The initial uptake of tricarbonyl(trimethylenemethane)ruthenium with no inhibitor on bare Ru(0001) versus amorphous SiO2 with 4.1 Si-CH3 per nm² (precursor at 10 Pa) was studied in transition-state theory on rev-vdW-DF2//r2SCAN+rVV10 (no better than guessing on published processes) (remark: this method missed its lab check on sticking probabilities; first steps on ideal surfaces, not a film's selectivity; one patch of a glass that a learned potential made; the slab may have a lower form; this approach missed its lab check on selectivity; uptake on Ru(0001) may be too high; uptake on methylated SiO2 may be too low), where its log10 of the uptake rate on Ru(0001) over that on methylated SiO2 (150 °C) equals 19.4, its log10 of the uptake rate on Ru(0001) over that on methylated SiO2 (250 °C) equals 16.1 and its log10 of the uptake rate on Ru(0001) over that on methylated SiO2 (350 °C) equals 13.8.